Simulation summary

bixbyite indium(III) oxide (space group Ia3̄, No. 206), Si–N defect pair (Si_In–N_O), in its lowest form at each charge | DD-r²SCAN (remark: the supercell may bias an open shell's anisotropy; not checked against measurements) | algebraically smallest eigenvalue of Pij, the elastic dipole tensor, in the +3 charge state with EF at the valence-band edge (positive if the crystal expands): -7.0 eV | elastic dipole tensor, middle principal component, q = +3, EF at VBM, positive if the defect expands the lattice: -0.8 eV | largest principal value of the elastic dipole tensor in charge state +3 with the Fermi level at the VBM (positive for lattice expansion): 6.8 eV
Zn at the Σ11 (332)[11̄0] symmetric tilt grain boundary in fcc Cu, 0.83 solute atoms per nm² | r2SCAN (remark: this method missed its lab check) | most negative segregation energy among the sites, from the most stable site in bulk Cu (negative = attractive): -0.13 eV
glassy Nb₂O₅, reaction Nb-O + CH3OH → Nb-OCH3 + H-O of one molecule with one Nb-O bond, at one 1.83 Å bond picked as typical, with the attacked Nb bonded to 5 O, and the leaving O to 2 Nb at an angle of 136° to the bond | r²SCAN+rVV10 (remark: barely checked against measurements; a learned potential made the glass; other bonds change too; probably about 0.2 eV too low, to judge by coupled cluster on molecules; the search is unsure in glasses with a metal; includes the molecule's move from another atom, where it may react more easily; the attacked bond doesn't fully break; the search may have missed a lower form) | energy barrier relative to the most stable pre-reaction complex at the bond: 0.96 eV
Si-rich a-SiN:H with 13 at.% H (Si₅₂N₅₆H₁₆ model), reaction Si-H + H2 → Si-H + H2 of one molecule with one Si-H bond, at one 1.48 Å bond picked as typical, with the attacked Si bonded to 1 H and 3 N, and the leaving H to 1 Si | r²SCAN+rVV10 (remark: the glass is a bond-switching model; an exchange, so it measures only a rearrangement of the glass) | reaction zero-point correction ΔZPE (vs. free gas and empty glass, by-product outgassed): 0.00 eV
a-GaZnO (Ga:Zn = 5:1), O atom (bonded to 3 Ga and 1 Zn at 1.88 to 2.33 Å), defect-free, quenched sample 4 | LAK on r²SCAN geometries (remark: such values missed their lab check; a learned potential made the glass) | NQCC C_Q for ¹⁷O: 3.47 MHz
AlMe2(OiPr) adsorbed on chlorinated monoclinic HfO2(-111), with 2.3 terminal Cl and 6.9 bridging Cl per nm², coverage 0.76 per nm², intact | ωB97M-V//r²SCAN+rVV10 (remark: not checked against measurements; counts from the monomer, though the vapour can be largely dimers) | adsorption energy (negative if bound): -0.93 eV
hydroxylated β-Ga2O3(010), with 5.8 terminal OH and 5.8 bridging OH per nm², reaction O-H* + AlMe3 → O-AlMe2* + CH4 (first ligand exchange), 1.37 nm² cell | r²SCAN+rVV10 (remark: not checked against measurements) | E_ads before reaction (negative = bound): -1.57 eV | reaction energy from separated reactants to separated products: -3.10 eV | reaction energy for the lowest-energy site found, between separated reactants and separated products: -3.17 eV | ΔE_rxn from the separated reactants to the adsorbed products, prior to desorption: -3.30 eV | ΔE_des of the gaseous product: 0.20 eV
zircon-type hafnium orthosilicate, Si–Si defect pair (Si_Hf–Si_Hf), charge +3, spin 3/2, about C1 symmetry, nucleus: Si with 4 O at 1.60 to 1.70 Å, 1.7 Å from the atom with the most spin | PBEsol on HSE06 geometries (remark: the isotropic part lacks core polarization) | Si-29 contact hyperfine constant: 10.5 MHz | b(²⁹Si) (A∥ = a + 2b): -0.26 MHz
initially clean W(110) with 14.2 H atoms added per nm², recoil ejection of H from the surface, kick along the outward normal to the H atom, which has 3 H-W bonds to the surface and is outermost, 0.85 nm² cell at 0 K | r²SCAN+rVV10 on r²SCAN geometries (remark: the same calculation in r2SCAN missed its lab check on differences between elements' cohesive energies) | energy cost of removing a neutral hydrogen atom with all atomic positions fixed: 3.17 eV
alpha-Al2O3 (space group R-3c), Nb on Al's site, charge -1, spin 3/2, about C3 symmetry, nucleus: Al with 6 O at 1.79 to 2.01 Å, 3.24 Å from the atom with the most spin, mean of 3 alike | DD-PBE0 on HSE06 geometries | quadrupole coupling constant CQ(²⁷Al): -5.38 MHz | Voronoi spin population of the atom: 0.006 electrons
HCOOH* dissociation to COOH* + H* on CH₂CHCHCH₂/Mo(110) with 1.8 CH₂CHCHCH₂ species/nm², 1.12 nm² cell | rev-vdW-DF2 (remark: this method missed its lab check on clean surfaces' barriers; the layer has a lower arrangement that the search missed; the barrier may be too high, as the path starts above the reactants' lowest state) | forward activation barrier from the adsorbed reactant: 0.33 eV | reverse reaction barrier with respect to separately adsorbed products: 1.00 eV | difference in gas-referenced transition-state energy between the covered and clean surfaces (covered − clean): -0.03 eV
trimolybdenum silicide (space group Pm3̄n, No. 223), sulfur trapped by the silicon vacancy | r2SCAN (remark: not checked against measurements) | log₁₀ cv for 50% S trapping at 100 °C (cv in vacancies per host atom): -93.0 | log₁₀ cv for 50% S trapping at 400 °C (cv in vacancies per host atom): -51.6 | log₁₀ cv for 50% S trapping at 800 °C (cv in vacancies per host atom): -32.4
Ru(0001), with a quarter layer of O in hcp hollows (2×2), band of the Ru-O stretch of O bonded to Ru and W (one mode per cell) at the reacting site after the step WF6 → WF5* + F*, 1.0 nm² cell | r²SCAN+rVV10 (remark: not checked against measurements; the product may have lower forms) | absolute IR intensity A per cell (E-field perpendicular to the surface): 3.5 km/mol
t-Hf₀.₅Zr₀.₅O₂ (101) slab in vacuum (P42/nmc, 6 cation layers), indexed on a 3.6 × 3.6 × 5.2 Å cell, Hf and Zr in alternate planes, with 2 H2O taken up on each face, doped with 2 Y for Hf and 1 O vacancy per 45 Å² cell, dopants in the second cation layer at the face with the higher vacuum level before doping | r²SCAN+rVV10 (remark: not checked against measurements; sensitive to the arrangement of H; the k-mesh can miss a band edge) | E_vac − E_VBM at the face with the higher vacuum level before doping: 6.83 eV | IP (face with the lower vacuum level prior to doping): 6.10 eV | electron affinity on the side that had the higher vacuum level in the undoped film: 2.76 eV | electron affinity on the side that had the lower vacuum level in the undoped film: 2.04 eV | calculated band-gap energy (counting any surface states): 4.06 eV
CF₂ adsorbed on a fluorinated anatase TiO₂(001) surface with 4.7 F per nm² in terminal (singly coordinated) sites, coverage 0.78 per nm², intact | r²SCAN+rVV10 (remark: not checked against measurements; distant slab atoms move, so it may depend on the cell's size; the real surface's reconstruction is left out; at best metastable, as a reacted form is lower in r2SCAN+rVV10) | adsorption energy (negative if bound): -1.31 eV
adsorbate-free α-quartz SiO₂(0001) closed by ≡Si-O-Si≡ bridges, band of the antisymmetric deformation of CH3 bonded to Si (6 modes per cell) at the reacting site after the step SiMe3(NMe2) → SiMe3* + NMe2*, 1.4 nm² cell | rev-vdW-DF2 (remark: such values missed their lab check in r2SCAN+rVV10; the product may have lower forms) | intensity-weighted band centre (harmonic): 1409 cm^-1
amorphous multicomponent oxide with In, Ga and Zn cations in a mole ratio of 3:2:1, O atom (bonded to 1 In and 2 Ga at 1.83 to 2.10 Å), defect-free, quenched sample 4 | LAK on r²SCAN geometries (remark: such values missed their lab check; a learned potential made the glass) | NQCC C_Q for ¹⁷O: 4.43 MHz
Ga on Hf's site near the interface of amorphous HfO2 on amorphous InGaZn4O7, 6.0 Å into the amorphous HfO2 from interface 2, at a site bonded to 6 O | HISS (remark: one site in one model; involves a charge at which the stack's own anions bond to each other; not converged with the cell's size; the same calculation in HSE06 missed its lab check) | disproportionation energy U_eff for 2 D^q → D^(q+1) + D^(q−1), q = +2: 0.13 eV
an O vacancy in amorphous In-Ga-Zn oxide (In:Ga:Zn = 3:1:2), mean over sites | HISS (remark: a learned potential made the glass; not checked against measurements; only 10 of 28 sites gave a value; in r2SCAN it would probably ionise first at most sites; a larger cell would probably lower r2SCAN's barrier at most sites) | lowest single-hop vacancy migration barrier, charge 0: 2.13 eV
C11b MoSi₂ with Si substituted on Mo sites at the (114)[11̄0] symmetric tilt grain boundary, one antisite atom per 0.81 nm² | r2SCAN (remark: not checked against measurements; the host has moments that may be an artifact; the fracture surfaces are metastable) | free-surface segregation energy from a substitutional site in bulk MoSi2 (negative if bound) (antisite atom left where the cleavage finds it): -5.85 eV
the reaction Ni(iPr-dad)2* → Ni(iPr-dad)* + iPr-dad* on Ni/Si-terminated NiSi(111) precovered with 1.3 N(CH3)2 per nm², 1.54 nm² cell, iPr-dad: 1,4-diisopropyl-1,4-diazabutadiene | rev-vdW-DF2 (remark: this method missed its lab check on clean surfaces' barriers; the barrier may be too high, as the path starts above the reactants' lowest state; the clean surface's value is doubtful; DFT didn't follow the whole path) | difference in gas-referenced transition-state energy between the covered and clean surfaces (covered − clean): 0.71 eV
monoclinic zirconium dioxide, Si–N defect pair (Si_Zr–N_O), in its lowest form at each charge | HSE06 (remark: the supercell may bias an open shell's anisotropy; its two charges lie on unlike sites or axes; a charge isn't stable at this strain; not checked against measurements) | ε(+2/-1) − E_VBM at ΔV/V = -1.5% (hydrostatic): 2.290 eV | CTL (+2/-1) referenced to the valence band edge, +2% in-plane biaxial strain on (001): 2.309 eV | (+2/-1) charge transition level above the VBM at +1% strain under uniaxial stress along [100]: 2.260 eV
F on O's site in amorphous In-Zn oxide (In:Zn = 1:2), at an O site originally bonded to Zn at 2.02 Å, Zn at 2.04 Å, In at 2.09 Å, In at 2.16 Å | HSE06 (remark: a learned potential made the glass; not checked against measurements; one site in one model) | Fermi level, counted upwards from the conduction band minimum, at which the ion takes two electrons and parts into a neutral O vacancy and a distant ion (charge +1): 0.72 eV
N_O near the Al₂SiO₅/GaN(0001) interface, 0.8 Å into the amorphous Al2SiO5 from interface 1, the Ga face, (0001), of GaN against Al2SiO5, at a site bonded to 2 Al + 1 Ga, Fermi level at the VBM of GaN, against N2 molecules and O2 molecules | HSE06 (remark: one site in one model; not converged with the cell's size; not checked against measurements) | formation energy (q = +3): 2.68 eV | formation energy (q = +2): 2.46 eV | formation energy (q = +1): 4.19 eV
protolysis reaction WBr₅(g) + (CH₃)₃CNH₂(g) → W((CH₃)₃CNH)Br₄(g) + HBr(g) | PW6B95-D3(BJ)//ωB97X-D3(BJ) (remark: the same calculation in ωB97M-V missed its lab check on transition metals' reaction enthalpies; strong spin-orbit coupling is left out) | ΔrH(298 K): -12.4 kJ/mol
gas-phase reaction La(OMe)3 + NH3 → La(NH2)(OMe)2 + MeOH | transition-state theory on r²SCAN-D4//ωB97M-V (remark: not checked against measurements; the saddle lies below the separated products; the reactants first form a complex; the barrier from the reactants' complex may be much higher) | log10 of the pseudo-first-order rate coefficient (s⁻¹) at 300 °C under 100 Pa of the co-reactant: -0.2
tantalum hemicarbide (space group P3̄m1, No. 164), added Sb atom, having taken the site of one C, which it pushed off | r2SCAN | partial charge on antimony from Bader analysis: -0.98 e | Sb site moment, m(Sb): 0 μ_B | Ω_rel: 26.7 Å3 | shortest Sb-Ta interatomic distance: 2.49 angstrom | shortest Sb-C interatomic distance: 3.12 angstrom
Ge(110), with one H on each top Ge atom, after replacing 4.4 H per nm² by Cl, removal of one surface atom as GeCl2(g), 1.36 nm² cell | HSE06//r²SCAN+rVV10 (remark: not checked against measurements; an upper bound) | energy of removal at the most favourable site found, using surface ligands where any are needed: 3.05 eV
Al–N bond cleavage in AlF₂(H₂O)-NHAl(OH)₂(H₂O) (a cluster model of AlN) by H₃PO₄ in aqueous solution, 3 further explicit waters, etchant at 1 mol/L, a path on which the metal first binds the new group | ωB97M-V/SMD//B3LYP-D4 (remark: this method missed its lab check; no saddle was found, so a constrained structure stands in for it; includes the metal's uptake of water; the metal may hold too few waters; forms with a further bridge, which can be much lower, were left out) | ΔE(TS2, Al–N cleavage) relative to separated reactants: -62.1 kJ/mol
NH₃-mediated Si–N bond cleavage in the Si(OH)₃-NH₂ cluster model of SiN_x in water, 3 further explicit waters, etchant at 1 mol/L, associative path | LC-ωPBE-D3(BJ)/SMD//B3LYP-D4 (remark: this method missed its lab check; the change with temperature is unreliable; ωB97M-V's Si-N barriers are far below those from measured etch rates) | log10 of the Eyring rate constant per bond (s⁻¹) at 80 °C and 1 M etchant: 3.3
adsorbate-free Ir(111), band of the scissor of CH2 bonded to C and Zn (one mode per cell) at the reacting site after the step ZnEt2 → ZnEt* + Et*, 1.0 nm² cell | rev-vdW-DF2 (remark: not checked against measurements; the product may have lower forms) | absolute IR intensity A per cell (E-field perpendicular to the surface): 0.7 km/mol
wurtzite ZnO (space group P63mc), N on O's site, charge +1, 2 unpaired electrons, no free-carrier scattering, 1e20 defects/cm³ | PBEsol (partly with r²SCAN force constants) + T-matrix and Boltzmann transport (remark: the same calculation in r2SCAN missed its lab check on dopants that give free carriers; the defect's scattering is probably a little low; leaves out scattering by the defect's spin or reorientation; from a small supercell, whose images affect the defect strongly; sensitive to a small gap between the defect's levels) | κL (⊥ c, 300 K): 33.4 W/mK | κph(300 K) along c: 37.0 W/mK